r2SCAN run on InGaZnO4 quenched into the amorphous state at 3 K ps⁻¹, O atom (bonded to 2 Ga and 1 Zn; 2.64 Å from the defect) at an O vacancy holding one H (charge -1; as H on metal; the missing O was bonded to 2 In and 1 Ga; nearest metals Ga at 1.5 Å, In at 1.8 Å, In at 2.3 Å, Zn at 3.1 Å and Zn at 3.2 Å) (remark: not checked against measurements; a learned potential made the glass; it may ionize in a larger cell; metals trap two of the electrons, and in HSE06 such forms are almost never as stable as charge +1; without the cell's charged background, about 0.2 eV higher per unit of positive charge; with the core hole its sign may differ) finished: initial-state contribution to the O 1s binding energy shift from the average over O atoms in the defect-free film = 0.00 eV, O 1s binding energy shift without final-state effects, relative to the same atom in the absence of the defect = -0.12 eV